Calculated properties

| Compound | System | Functional | Remark | Result |
|---|---|---|---|---|
| H loss from SiH4* to give SiH3* and H* on the Si-terminated (110) facet of Mo3Si already carrying 6.7 I adatoms per nm² | 1.35 nm² of surface per periodic cell | r2SCAN+rVV10//rev-vdW-DF2 | not checked against measurements; an adsorbed state may be short-lived | reaction energy at infinite separation of the adsorbed species 0.34 eV |
| β-Si3N4(0001) surface with 6.0 NH2/nm² and 6.0 NH/nm² | reaction N-SiH2Cl* + N → N-SiHCl* + NH (hydrogen abstraction by a radical; following N-H* + SiH2Cl2 → N-SiH2Cl* + HCl; the grafted Si is bonded to one NH of the surface), calculated in a cell of 1.50 square nanometers | rev-vdW-DF2//r2SCAN+rVV10 | not checked against measurements | energy of reaction ΔE_r (reactants and products both separated) 0.21 eV; reaction energy ΔE from non-interacting reactants to adsorbed products, desorption not included -0.03 eV; energy required to desorb the gaseous product 0.23 eV |
| amorphous InGaZnO4 network | reaction Ga-O + H2O → Ga-OH + H-O of one molecule with one Ga-O bond, at one 2.13 Å bond picked for a low transition state, with the attacked Ga bonded to 5 O, and the leaving O to 2 Zn, 1 In and 1 Ga at angles of 93°, 121° and 129° to the bond | rev-vdW-DF2 on r2SCAN+rVV10 geometries | the same calculation in r2SCAN+rVV10 missed its lab check on reaction energies; a learned potential made the glass; other bonds change too; the search is unsure in glasses with a metal; the molecule falls apart with no barrier | Δ_rE relative to the infinitely separated molecule and glass, negative if exoergic -0.07 eV |
| the reaction Ni(acac)2* + H* → Ni(acac)* + Hacac* on Al-terminated Ni2Al3(10-11) | Hacac: acetylacetone (enol), acac: acetylacetonate | optB88-vdW//rev-vdW-DF2 | this method puts whole depositions too far uphill | reaction energy at infinite separation of the adsorbed species -0.54 eV |
| Si0.5Ge0.5(100)(2×1) with two H per dimer (one on each atom) | etch step (*Si)GeF3 + HF(g) + H2O(g) → *SiH + GeF4(g) + H2O(g) (HF breaking the last Ge-Si back bond, with H2O as the proton's relay; once the site has reacted with 2 HF), surface Ge with pre-reaction bonds to F of 1.73, 1.75 and 1.75 Å and to Si of 2.39 Å, of which the 2.39 Å one breaks, lateral cell area 1.22 nm² | RPBE//r2SCAN+rVV10 | not checked against measurements; may include the relief of strain in an etched pit; one random arrangement of the alloy | energy of reaction for infinitely separated reactants and products -0.34 eV; adsorbed product complex energy with respect to the isolated reactants -0.16 eV; energy change on desorption of both gaseous product molecules -0.18 eV |
| bare ZrO2(-111) in the monoclinic phase | reaction WF5* → WF4* + F* (further dissociation; following WF6 → WF5* + F*; the grafted W is bonded to two O of the surface), cell cross-section 1.33 nm² parallel to the surface | ωB97M-V//r2SCAN+rVV10 | not checked against measurements | reaction energy -0.11 eV; reaction energy to the product, at the best site found -0.87 eV |
| reaction Cu(hfac)(vtms)* → Cu(vtms)* + hfac* on Al/Cu-terminated θ-CuAl2(101) | hfac: hexafluoroacetylacetonate, vtms: vinyltrimethylsilane, SiC5H12 | optB88-vdW//rev-vdW-DF2 | this method puts whole depositions too far uphill; the surface itself rearranges | reaction energy at infinite separation of the adsorbed species -0.77 eV |
| surface reaction SiI2CH2CHCH2(a) → CH2CHCH2(a) + SiI2(a) on NiSi(010) terminated by both Ni and Si atoms (cell with b < a < c) | - | r2SCAN+rVV10//rev-vdW-DF2 | not checked against measurements | reaction energy at infinite separation of the adsorbed species -0.06 eV |
| H2 dissociation (H2* → 2 H*) on Ru(0001) with 6.9 preadsorbed CH3 per nm² | 1.02 nm² of surface per periodic cell | rev-vdW-DF2 | not checked against measurements | reaction energy at infinite separation of the adsorbed species -0.35 eV |
| α-AlF3(01-12) with one added AlF3 unit | ligand transfer F* + B(CH3)3 → CH3* + BF(CH3)2, which hands CH3 to the added Al atom (originally bonded to 5 F), 1.92 nm² cell | r2SCAN+rVV10 | not checked against measurements; the product has a lower form | reaction energy at infinite separation of both reactants and products 0.64 eV; energy change on desorption of the gaseous product 0.68 eV |
| bond cleavage in H2O2* yielding OOH* and H* on the (111) facet of Ir after preadsorption of 1.9 C5H4Et per nm² | 1.61 nm² of surface per periodic cell | r2SCAN+rVV10//rev-vdW-DF2 | not checked against measurements; an adsorbed state may be short-lived | reaction energy at infinite separation of the adsorbed species -0.06 eV |
| amorphous ZnSnO3 network | reaction Zn-O + HF → Zn-F + H-O of one molecule with one Zn-O bond, arithmetic mean across 3 typical bonds | rev-vdW-DF2 on r2SCAN+rVV10 geometries | the same calculation in r2SCAN+rVV10 missed its lab check on reaction energies; a learned potential made the glass; the search is unsure in glasses with a metal; many such bonds gave no path; at some sites the attacked bond doesn't fully break; at some sites it includes a lasting rearrangement of the glass | Δ_rE relative to the infinitely separated molecule and glass, negative if exoergic 0.28 eV |
| elementary step SiCl3N(CH3)2* → N(CH3)2* + SiCl3* on CoSi2(110) with mixed Co/Si termination | - | r2SCAN+rVV10//rev-vdW-DF2 | not checked against measurements | reaction energy at infinite separation of the adsorbed species -1.12 eV |
| H atom transfer from adsorbed CH3 to the Al-terminated NiAl(100) surface, leaving CH2* | - | optB88-vdW//rev-vdW-DF2 | not checked against measurements | reaction energy at infinite separation of the adsorbed species -0.26 eV |
| the reaction Zr(cyclo[CCHCHCHCH])* → Zr* + cyclo[CCHCHCHCH]* on Al-terminated D023-ZrAl3(110) | - | optB88-vdW//rev-vdW-DF2 | this method puts whole depositions too far uphill | reaction energy at infinite separation of the adsorbed species 1.63 eV |
| reaction H2* → 2 H* on Ni-terminated δ-Ni2Si(100) (axes b < a < c) precovered with 5.7 Cl per nm² | 1.05 nm² of surface per periodic cell | r2SCAN+rVV10//rev-vdW-DF2 | not checked against measurements | reaction energy at infinite separation of the adsorbed species -0.04 eV |
| the reaction Mo((CH3)3CN)(N(CH3)2)2* → Mo(N(CH3)2)2* + (CH3)3CN* on Si-terminated Mo5Si3(110) | - | rev-vdW-DF2 | this method puts whole depositions too far uphill | reaction energy at infinite separation of the adsorbed species -0.90 eV |
| decomposition of surface-bound CH3N to surface-bound CH3 and nitrogen adatom on Pt(111) | - | r2SCAN+rVV10//rev-vdW-DF2 | not checked against measurements | reaction energy at infinite separation of the adsorbed species 0.33 eV |
| reaction Rh(EtCp)* + H* → Rh* + EtCpH* on Rh(100) | EtCpH: 1-ethylcyclopentadiene | rev-vdW-DF2 | this method puts whole depositions too far uphill | reaction energy at infinite separation of the adsorbed species 0.48 eV |
| (110) surface of silicon with every outermost atom terminated by a single hydrogen atom | etch step (*Si)(*SiH)2SiH + Br(g) → (*Si)(*SiH)2Si• + HBr(g) (Br• taking H), computational cell spanning 1.25 nm² in the surface plane | HSE06-D3(BJ)//r2SCAN+rVV10 with a ωB97M-V cluster correction | not checked against measurements; without the halogen atom's spin-orbit coupling | energy of reaction for infinitely separated reactants and products -0.32 eV; adsorbed product complex energy with respect to the isolated reactants -0.48 eV |
| step Ti(N(CH3)2)2(NH3)Cl2* → Ti(N(CH3)2)2(NH3)Cl* + Cl* on the (100) facet of TiN with mixed N–Ti termination | - | r2SCAN+rVV10//rev-vdW-DF2 | this method puts whole depositions too far uphill | reaction energy at infinite separation of the adsorbed species 0.88 eV |
| amorphous GeSe network | reaction Ge-Ge + NH3 → Ge-NH2 + H-Ge of one molecule with one Ge-Ge bond, at one 2.5 Å bond picked for a low transition state and for a low product, with the attacked Ge bonded to 3 Se and 1 Ge, and the leaving Ge to 4 Ge at angles of 82°, 107° and 112° to the bond | r2SCAN+rVV10 | this method missed its lab check on reaction energies; a learned potential made the glass | Δ_rE relative to the infinitely separated molecule and glass, negative if exoergic 0.38 eV |
| otherwise clean (110)-oriented InP surface | reaction Ga(CH3)2* → GaCH3* + CH3* (decomposition of an adsorbed fragment; the group's CH3 moves to a surface In atom that is bonded to its site, and its Ga atom bonds to a surface P atom that is two bonds from its site) at two bonded surface atoms (In-CH3 and P-Ga(CH3)2), cell cross-section 1.47 nm² parallel to the surface | rev-vdW-DF2//r2SCAN+rVV10 | not checked against measurements | reaction energy 0.33 eV; reaction energy to the product, at the best site found -0.01 eV |
| clean GaAs(111)B(2×2) slab | reaction H2S(g) → SH* + H* (dissociative adsorption) at two atoms of one trimer (bare As and bare As), cell cross-section 1.66 nm² parallel to the surface | RPBE//r2SCAN+rVV10 | not checked against measurements; other bonds change too | E(product) − E(separated reactants) 1.46 eV |
| (101)-oriented α-cristobalite SiO2 with 4.9 single surface silanol groups per square nanometer | etch step (*NH)SiF(CH3)2 + HCl(g) → *NH2 + SiClF(CH3)2(g) (HCl breaking the last Si-N back bond), computational cell spanning 1.63 nm² in the surface plane | HSE06-D3(BJ)//r2SCAN+rVV10 with a CCSD(T) cluster correction | not checked against measurements | energy of reaction for infinitely separated reactants and products 0.04 eV; adsorbed product complex energy with respect to the isolated reactants -0.45 eV; E_des of the gaseous product 0.49 eV |
| reaction SiH3CH3* → CH3* + SiH3* on Ru/Si-terminated CsCl-type RuSi(110) precovered with 8.2 CH3 per nm² | 0.97 nm² of surface per periodic cell | rev-vdW-DF2 | not checked against measurements; the surface itself rearranges; the layer rearranges into a higher form than its reference, and a lower one may exist | reaction energy at infinite separation of the adsorbed species 1.27 eV |
| decomposition of SiH3Br* into SiH3* and Br* over the Mo/Si-terminated (110) facet of MoSi2 in its tetragonal phase | - | r2SCAN+rVV10//rev-vdW-DF2 | not checked against measurements | reaction energy at infinite separation of the adsorbed species -0.13 eV |
| SiHCl3* ⟶ SiHCl2* + Cl* on a 20.2 nm⁻² Rh-precovered, Si-terminated RhSi(011) surface (MnP type, b < a < c) | 1.58 nm² of surface per periodic cell | optB88-vdW//rev-vdW-DF2 | not checked against measurements; an adsorbed state may be short-lived; it may split as it lands | reaction energy at infinite separation of the adsorbed species -2.51 eV |
| reaction Mo(CH2CHCH2)Cp(CO)2* → MoCp(CO)2* + CH2CHCH2* on Mo(111) | - | r2SCAN+rVV10//rev-vdW-DF2 | this method puts whole depositions too far uphill | reaction energy at infinite separation of the adsorbed species -0.69 eV |
| porous organosilicate glass (SiCOH) with two methyl groups to three Si (modelled as Si27C18O45H54) | reaction Si-O + H2S → Si-SH + H-O of one molecule with one Si-O bond, at one 1.63 Å bond picked for a low product, with the attacked Si bonded to 3 O and 1 C, and the leaving O to 2 Si at an angle of 151° to the bond | r2SCAN on r2SCAN+rVV10 geometries | the same calculation in r2SCAN+rVV10 missed its lab check on reaction energies; the glass is a bond-switching model | Δ_rE relative to the infinitely separated molecule and glass, negative if exoergic 0.36 eV |
| amorphous GeS2 network | reaction S-S + H2O → S-OH + H-S of one molecule with one S-S bond, min. found across such bonds | r2SCAN+rVV10 | this method missed its lab check on reaction energies; a learned potential made the glass | Δ_rE relative to the infinitely separated molecule and glass, negative if exoergic 0.56 eV |
| bare (0001) surface of hexagonal La2O3 | etch step *LaF + HF(g) → *LaF-F + H (on 1 O) (HF splitting its H-F bond; once the site has reacted with 1 HF), computational cell spanning 1.20 nm² in the surface plane | r2SCAN+rVV10 | not checked against measurements | energy change on forming the product from the separated reactants -1.67 eV; reaction energy of the same dissociation, from separated reactants to the lowest product found (bonding may differ from the equation) -2.13 eV |